[PBE+D3(BJ)] SbOBr (#129), 2D sheet, 1 layer: cleaving energy = 0.3 J/m2
[DFT (LDA)] Sb2S3 (#62), 2D sheet, 1 layer: cleaving energy = 0.5 J/m2
[PET-OMAD-S+D3(BJ) (machine-learned potential)] SnO (Pmn21), sheet, 1 layer: cleaving energy = 0.6 J/m2
[PBE+D3(BJ)] Sb4Se3Te3 (#2), 2D sheet, 1 layer: cleaving energy = 0.4 J/m2